Within an estimate of Ce³⁺'s light (r2SCAN+U ΔSCF and a learned potential's force constants, scaled to measurement), Li4Ca3Si2N6 (C2/m) is found to have an estimated Ce³⁺ 5d→4f emission energy of 2.08 eV.